At the PBEsol on HSE06 geometries level, a Nb–S defect pair (Nb_Hf–S_O) in monoclinic HfO₂ (charge -1, spin 1, on the O site with 3 Hf at a mean 2.08 Å, about C1 symmetry, nucleus: Hf with 6 O at 2.04 to 2.34 Å and 1 S at 2.37 Å, 4.41 Å from the atom with the most spin) shows a Voronoi spin population of the atom of 0.027 electrons.

According to r2SCAN on HSE06 geometries, P on Si's site next to Ti on Si's site in 4H-SiC [P63mc] (4H polytype, charge 0, spin 1/2, on the quasi-cubic site of Si and the quasi-cubic site of Si, about C1 symmetry, nucleus: C with 3 Si at 1.84 to 1.85 Å and 1 Ti at 2.11 Å, 2.11 Å from the atom with the most spin) has a Voronoi spin population of the atom of 0.015 electrons.